First-principles data

Ca3GeSi2O9 in P-1 was studied in r2SCAN shifted to the HSE06 gap, where its refractive index at 589 nm (at 26° from b) equals 1.65, its refractive index at 589 nm (at 36° from a) equals 1.65 and its refractive index at 589 nm (at 32° from c) equals 1.67.
Within r2SCAN+rVV10 shifted to the HSE06 gap, orthorhombic RbLaMgSe3 in Cmcm, #63 is found to have a refractive index at 589 nm (along a) of 2.36, a refractive index at 589 nm (along b) of 2.21 and a refractive index at 589 nm (along c) of 2.32.